- Hf2Ni2GaBi [I-42d, tetragonal]: DFT-PBEsol (remark: doubtful) theoretical VBM–CBM gap 0.35 eV
- ordered In0.5Ga0.5Se [Pmm2, orthorhombic]: HISS theoretical VBM–CBM gap 1.82 eV
- OsBiSe [P21/c], (010) surface, 6.4 Å film: HISS theoretical VBM–CBM gap 0.78 eV
- FrTlCl3 [Fm-3m, cubic]: hybrid DFT (HSE06) theoretical VBM–CBM gap 2.06 eV
- Ca5Au4In [P4/mmm, tetragonal]: DFT (LDA) theoretical VBM–CBM gap 0.00 eV
- Hf2TaSe3Te3 [P1]: HISS theoretical VBM–CBM gap 0.00 eV
- half-Heusler HoAuPb (110) surface, 4.8 Å slab: PBEsol+SOC theoretical VBM–CBM gap 0.00 eV
- Ta6SnPb [F4132, cubic]: DFT (r2SCAN) theoretical VBM–CBM gap 0.00 eV